According to HSE06-D3//r2SCAN+rVV10, trimethyl(pyrrolidino)silane adsorbed on amorphous SiO2 with 4.1 F per nm² (coverage 0.69 per nm², intact) (remark: not checked against measurements; one small patch, and a learned potential made the glass; the surface is metastable, as it has a lower form) has an adsorption energy (negative if bound) of -0.79 eV.
According to RPBE//rev-vdW-DF2, SiH3Cl adsorbed on Co/Si-terminated CoSi2(110) (remark: the same calculation in rev-vdW-DF2 missed its lab check; some starts fell apart, so it may be short-lived) has an adsorption energy E_ads (negative = bound) of 0.16 eV and a formation energy relative to SiH4(g), HCl(g) and H2(g) of -0.52 eV.
At the RPA+rSE@PBEsol//r2SCAN+rVV10 level, SiCl4 adsorbed on Si(111) with monolayer OH termination of the top Si atoms (coverage 0.87 per nm², intact) (remark: not checked against measurements; an idealized termination) shows an adsorption energy (negative if bound) of -0.32 eV.
At the optB88-vdW//rev-vdW-DF2 level, MoO2Cl2 adsorbed on Mo(110) already carrying 10.7 O adatoms per square nanometre (1.12 nm² cell) (remark: the same calculation in rev-vdW-DF2 missed its lab check on clean surfaces; the layer rearranges into a higher form than its reference, and a lower one may exist; an adsorbed state may be short-lived; it may split as it lands; the layer has a lower arrangement that the search missed) shows an adsorption energy E_ads (negative = bound) of -2.68 eV and an adsorption energy penalty vs. the clean surface (positive = weaker binding) of 2.26 eV.
At the r2SCAN+rVV10 level, pyridine adsorbed on diamond(100)-(2×1), with one H on each dimer atom (coverage 0.99 per nm², intact) (remark: not checked against measurements) shows an adsorption energy (negative if bound) of -0.41 eV.
According to RPBE-D3//r2SCAN+rVV10, AlCl3 on C-type (bixbyite) In2O3(111) after fluorination to 10.1 F per square nanometre (coverage 0.56 per nm², intact) (remark: not checked against measurements; one of several forms of this termination; counts from the monomer, though the vapour can be largely dimers; a bond of the surface opens) has an adsorption energy (negative if bound) of -2.16 eV.
At the vdW-DF2 level, MeOH adsorbed on TiN(111), with a full layer of O in the places of the next N (coverage 1.08 per nm², intact) (remark: not checked against measurements; the slab relaxes otherwise than in r2SCAN+rVV10; an idealized termination) shows an adsorption energy (negative if bound) of -0.92 eV.
At the RPBE-D3//r2SCAN+rVV10 level, MeSO3H adsorbed on amorphous HfO2 with 6.7 OH per nm² (coverage 0.84 per nm², intact) (remark: not checked against measurements; one small patch, and a learned potential made the glass; at best metastable, as a reacted form is lower in r2SCAN+rVV10) shows an adsorption energy (negative if bound) of -1.09 eV.
At the rev-vdW-DF2 level, HfCp(NMe2)3 adsorbed on bare θ-TaN(0001), ending in Ta (coverage 1.12 per nm², intact) (remark: the same calculation in r2SCAN+rVV10 missed its lab check; the surface is metastable, as it has a lower form) shows an adsorption energy (negative if bound) of -3.16 eV.
At the r2SCAN+rVV10 level, AlEt3 adsorbed on hydroxylated rutile SnO2(110), with 4.7 terminal OH and 4.7 bridging OH per nm² (coverage 0.78 per nm², intact) (remark: not checked against measurements; the gap nearly closes, so it's sensitive to the cell and method; depends on the slab's thickness; counts from the monomer, though the vapour can be largely dimers; at best metastable, as a reacted form is lower in r2SCAN+rVV10) shows an adsorption energy (negative if bound) of -1.50 eV.
According to rev-vdW-DF2, Ta(NMe2)5 adsorbed on bare Ru(0001) (coverage 0.99 per nm², intact) (remark: the same calculation in r2SCAN+rVV10 missed its lab check; at best metastable, as a reacted form is lower in r2SCAN+rVV10) has an adsorption energy (negative if bound) of -1.78 eV.
According to r2SCAN+rVV10//rev-vdW-DF2, Al(C2H5)I2 adsorbed on Al/Sc-terminated Al3Sc(111) (remark: the same calculation in rev-vdW-DF2 missed its lab check; some starts fell apart, so it may be short-lived) has an adsorption energy E_ads (negative = bound) of -2.41 eV and a formation energy relative to Al(s), CH4(g), HI(g) and H2(g) of -2.87 eV.